Computed values

We ran DFT (PBE) on Sr2CuWO6 (space group Fm-3m) and found that its magnetic moment is 0.10 μB per atom.